First-principles data

Hf3TiH8 (I4/mmm) / TPSS (remark: doubtful: it includes the strain energy of another functional's geometry) / energy relative to the composition-weighted average of TiH2 and HfH2 in their I4/mmm forms: 1.902 meV/atom